Simulation summary

Task: estimate the PBE0-D3(BJ)//ωB97X-D3(BJ) result for the gas-phase dissociative ionization e⁻ + BMe2(NEtMe) → BMe(NEtMe)⁺ + CH3 + 2 e⁻ (remark: not checked against measurements).
Answer: thermodynamic threshold energy at 0 K 9.80 eV

Task: estimate the r2SCAN-D4//ωB97X-D3(BJ) result for the gas-phase dissociative electron attachment e⁻ + TiCl(NMe2) → Ti(NMe2)⁻ + Cl (remark: not checked against measurements).
Answer: thermodynamic threshold energy at 0 K 4.70 eV

Q: What does ωB97M-V//ωB97X-D3(BJ) give for the gas-phase ion-pair formation e⁻ + SiF3(OtBu) → SiF3⁻ + OtBu⁺ (rearranged) + e⁻ (remark: not checked against measurements)?
A: The thermodynamic threshold energy at 0 K is 8.82 eV.

Q: What does r2SCAN-D4//ωB97X-D3(BJ) give for the gas-phase dissociative ionization e⁻ + Mo(EtCp)(CO)(NO) → Mo(CO)(NO)⁺ + EtCp + 2 e⁻ (remark: not checked against measurements; the double hybrid and the other functionals disagree)?
A: The thermodynamic threshold energy at 0 K is 11.62 eV.

Task: estimate the r2SCAN-D4//ωB97X-D3(BJ) result for the gas-phase dissociative electron attachment e⁻ + In(Me-amd) → In⁻ + Me-amd (Me-amd: N,N'-dimethylacetamidinato) (remark: not checked against measurements; an atom's spin-orbit lowering may be too small).
Answer: thermodynamic threshold energy at 0 K 2.67 eV

Q: What does r2SCAN-D4//ωB97X-D3(BJ) give for the gas-phase dissociative electron attachment e⁻ + GeH3(NHMe) → GeH3⁻ + NHMe (remark: not checked against measurements)?
A: The thermodynamic threshold energy at 0 K is 1.41 eV.

Q: What does PBE0-D3(BJ)//ωB97X-D3(BJ) give for the electron-impact fragmentation of PH2F gas into the cation PH2⁺ and the atomic anion F⁻ (remark: not checked against measurements)?
A: The thermodynamic threshold energy at 0 K is 11.36 eV.

Q: What does ωB97M-V//ωB97X-D3(BJ) give for the gas-phase dissociative electron attachment e⁻ + Rh(C5Me5) → Rh + C5Me5⁻ (remark: not checked against measurements; a ground state's spin is unsure; an atom's spin-orbit lowering may be too small)?
A: The thermodynamic threshold energy at 0 K is 1.79 eV.

Task: estimate the ωB97M-V//ωB97X-D3(BJ) result for the gas-phase DEA reaction GaHCl + e⁻ → GaCl + H⁻ (remark: not checked against measurements).
Answer: thermodynamic threshold energy at 0 K 0.15 eV

Task: estimate the B2GP-PLYP-D3(BJ)//ωB97X-D3(BJ) result for the gas-phase electron-impact dissociative ionization PS + e⁻ → S⁺ + P + 2e⁻ (remark: not checked against measurements).
Answer: thermodynamic threshold energy at 0 K 14.65 eV

Q: What does r2SCAN-D4//ωB97X-D3(BJ) give for the gas-phase dissociative electron attachment e⁻ + SiMe3(NHMe) → SiMe2(NHMe)⁻ + CH3 (remark: not checked against measurements)?
A: The thermodynamic threshold energy at 0 K is 2.97 eV.

Task: estimate the ωB97M-V//ωB97X-D3(BJ) result for the electron-impact fragmentation of AlCl3(AsH3) gas into the cation AlCl2(AsH3)⁺ and the atomic anion Cl⁻ (remark: not checked against measurements).
Answer: thermodynamic threshold energy at 0 K 7.89 eV